| Formula | Space group | Theory | Result |
|---|---|---|---|
| hexagonal TiSe | No. 187 | GFN1-xTB (tight binding) | near-Fermi-level density of states (DOS, window half-width ≈ 0.2 eV) 3.737 states/eV per atom; mean magnitude of the group velocity on the Fermi surface 0.488 10⁵ m/s |
| monoclinic K2GaInO4 | No. 10 | HISS+SOC | cell volume per atom 13.0 Å³/atom |